First-principles data

At the RPBE//rev-vdW-DF2 level, the surface reaction CH2C(CH)C(CH2)O* + O* ⟶ CH2C(C)C(CH2)O* + OH* on the Ru(10-11) slab (remark: not checked against measurements) shows a reaction energy (each species adsorbed separately) of 0.28 eV.
At the r2SCAN level, a Si(i) center in zinc-blende Si0.5Ge0.5 (an ordered alloy, charge 0, C1 symmetry, local vibrational mode: the highest of 4) shows an isotope shift of the harmonic wavenumber (³⁰Si in place of ²⁸Si at the defect's Si) of -7.8 cm-1.
At the r2SCAN level, a P(O) center in monoclinic ZnGaInO4 in P2/m, no. 10 (cations ordered, O site, first shell of 3 In + 1 Zn with mean distance 2.12 Å, m_tot = 0 μB at q = +7 and 1 μB at q = +6, metastable (not lowest-energy) state at q = +7) (remark: it has rearranged away from the named sites; one charge is never the lowest (negative U); an unsure charge correction; one charge would lose its carrier to a band; this method missed its lab check) shows a transition level above valence band (+7/+6) of -0.47 eV and a transition level below conduction band (+7/+6) of 2.26 eV.
According to r²SCAN with semicore states, an O atom (bonded to 2 In and 1 Ga at 1.84 to 2.09 Å) in amorphous oxide with a metal composition of In:Ga:Zn = 2:2:1 (undefected host, quenched structure no. 8) (remark: such values missed their lab check; a learned potential made the glass) has a quadrupole coupling C_Q of ¹⁷O of 4.68 MHz.